First-principles data

hydroxylated wurtzite ZnO(0001) (5.6 bridging OH/nm²), adsorbed product of the step O-H* + SnMe4 → O-SnMe3* + CH4, coverage 0.92 per nm² by r²SCAN on r²SCAN+rVV10 geometries (remark: the slab has an unscreened polarization field; the product may have lower forms) -> vacuum level with the adsorbate relative to that of the adsorbate-free surface 0.10 eV
NH2- and NH-covered beta-phase Si3N4(0001) (6.0 and 6.0 per nm², respectively), intact adsorbed Cl2, coverage 0.67 per nm² by r²SCAN on r²SCAN+rVV10 geometries -> vacuum level with the adsorbate relative to that of the adsorbate-free surface 0.76 eV
hydroxylated monoclinic HfO2(001), with 7.6 bridging OH per nm², intact adsorbed pyridine, coverage 0.95 per nm² by r²SCAN on r²SCAN+rVV10 geometries -> vacuum level with the adsorbate relative to that of the adsorbate-free surface -1.20 eV
amorphous Al2O3 with 7.2 OH groups/nm², intact adsorbed Zr(NEtMe)4, coverage 0.45 per nm² by r²SCAN on r²SCAN+rVV10 geometries (remark: one small patch, and a learned potential made the glass; the surface is metastable, as it has a lower form; at best metastable, as a reacted form is lower; a bond of the surface opens) -> vacuum level with the adsorbate relative to that of the adsorbate-free surface -0.50 eV